compound  space group  case  method  remark  result
tetragonal AgZn2InSe4  I-42m, tetragonal  -  r²SCAN  -  volume 25.2 Å³ per atom
Ba3FeMoTcO9  P4mm  wavelength: 555, thickness: 200  r²SCAN  -  least plasma energy over polarisations 0.27 eV; ratio of the second-greatest to the greatest of the three principal plasma energies 1; width of the clear window above the lowest plasmon 0.41 eV; reflectance at 555 nm 28 %; plasmonic quality −ε1/ε2 at 555 nm 0.00; lightness L* 57
hexagonal Ta4CN3  P-6m2, hexagonal  -  r²SCAN  -  resistivity at 300 K of a square wire 8 nm wide in r2SCAN 29.8 μΩ cm
TiVSi4  F222  wavelength: 250, thickness: 10  PBEsol, for the best-conducting or the mean polarisation  above a zero of ε1 at 0.71 eV that is too damped to count  energy of the lowest plasmon for the best-conducting or the mean polarisation 19.64 eV